{"formula": "YNi4P4", "sg": "P4/mmm, No. 123", "xc": "DFT-r2SCAN", "atomic volume [Å³/atom]": 14.7}